Simulation summary

When RuPS (P21/c) is calculated with HSE06+SOC, the undoped conductivity over relaxation time (best conducting, 600 K) is 0.00011 ×10¹⁸ per Ω m s, the undoped conductivity over relaxation time (best conducting, 900 K) is 0.010 ×10¹⁸ per Ω m s, the undoped conductivity over relaxation time (second, 600 K) is 4e-05 ×10¹⁸ per Ω m s, the undoped conductivity over relaxation time (second, 900 K) is 0.0043 ×10¹⁸ per Ω m s, the undoped conductivity over relaxation time (third, 600 K) is 3.5e-05 ×10¹⁸ per Ω m s and the undoped conductivity over relaxation time (third, 900 K) is 0.0042 ×10¹⁸ per Ω m s.

We ran DFT-r2SCAN on Ba2CaWN4 (No. 70) and found that its rms displacement along one axis at 0 K (Ba) is 0.040 Å, its rms displacement along one axis at 0 K (Ca) is 0.048 Å, its rms displacement along one axis at 0 K (W) is 0.029 Å and its rms displacement along one axis at 0 K (N) is 0.068 Å.

We ran HSE06+SOC on hole-type charge carriers in ScSeS (No. 12) and found that its Seebeck coefficient at 300 K (doping 1e+18 per cm³) is 490 μV/K, its Seebeck coefficient at 300 K (doping 1e+19 per cm³) is 301 μV/K, its Seebeck coefficient at 300 K (doping 1e+20 per cm³) is 165 μV/K and its Seebeck coefficient at 300 K (doping 1e+21 per cm³) is 85 μV/K.

We ran r2SCAN+SOC on Cu2GeS3 (No. 44) (remark: The undoped crystal's own electrons and holes change the coefficient by 10 μV/K or more up to 10²⁰ per cm³ at 300 K, up to 10²⁰ at 600 K and up to 10²¹ at 900 K, and the second set's often at heavier doping and lower temperature too. Those values, of which some even have their sign reversed, hang on the overlap, and on giving electrons and holes the same relaxation time. r2SCAN can close a real gap. HSE06 gives these bands a gap of 0.65 eV) and found that its undoped Seebeck coefficient (a, 300 K) is 23 μV/K, its undoped Seebeck coefficient (a, 600 K) is -32 μV/K, its undoped Seebeck coefficient (a, 900 K) is -60 μV/K, its undoped Seebeck coefficient (b, 300 K) is -149 μV/K, its undoped Seebeck coefficient (b, 600 K) is -150 μV/K and its undoped Seebeck coefficient (b, 900 K) is -118 μV/K.

We ran r2SCAN+U and HSE06 on MnV5O12 (No. 5) and found that its elastic constant (C44) is 26.7 GPa, its elastic constant (C55) is 33.1 GPa, its elastic constant (C66) is 50.4 GPa, its elastic constant (C15) is -0.4 GPa, its elastic constant (C25) is -6.2 GPa and its elastic constant (C35) is 1.2 GPa.

When Na5AuO4 (No. 12) is calculated with DFT-r2SCAN, the calculated least direct gap with spin-orbit coupling is 2.19 eV.

When hole-type charge carriers in ordered Cd0.75Zn0.25Te (No. 215) is calculated with r2SCAN+SOC, the Seebeck coefficient at 300 K (doping 1e+18 per cm³) is 474 μV/K, the Seebeck coefficient at 300 K (doping 1e+19 per cm³) is 280 μV/K, the Seebeck coefficient at 300 K (doping 1e+20 per cm³) is 112 μV/K and the Seebeck coefficient at 300 K (doping 1e+21 per cm³) is 32 μV/K.

When hexagonal perovskite Ba5Nb4O15 is calculated with DFT-r2SCAN, the strongest infrared line is 107 cm-1, the strongest infrared line's intensity is 6130 km/mol, the total infrared intensity is 31549 km/mol and the highest polar longitudinal frequency is 855 cm-1.

We ran DFT-r2SCAN on Ca3CrN3 (No. 63) and found that its energy of formation is -1.09 eV/atom.

When wurtzite BeS (No. 186) is calculated with DFT-r2SCAN, the rms displacement along one axis at 298 K (Be) is 0.084 Å and the rms displacement along one axis at 298 K (S) is 0.070 Å.

When Cs2Rb2ZnBi2 (R-3m) (at 300 K) is calculated with r2SCAN+rVV10, the frequency below which heat is carried (50%) is 18 cm-1 and the frequency below which heat is carried (90%) is 39 cm-1.

We ran r2SCAN+rVV10 on SrAu2Se2 (No. 141) (300 K) and found that its median speed (heat carriers along the best direction) is 1.4 km/s and its median lifetime (heat carriers along the best direction) is 1.8 ps.